1. Rb2GeClBr3 [No. 71]: PET-MAD-S 1.6 (machine-learned potential) B0 19 GPa
2. Co6PdNi [No. 156]: GGA-PBEsol B0 231 GPa